CH₂ adsorbed on Ru(0001)-(2×2)-O with 0.25 ML O in hcp hollows (molecular adsorbate, areal density 0.99 nm⁻²) was studied in r2SCAN+rVV10, where its shortest C(adsorbate)-Ru(surface) bond length equals 2.04 angstrom, its shortest H(adsorbate)-Ru(surface) bond length equals 1.83 angstrom and its largest change in C-H bond length on adsorption equals 0.123 angstrom.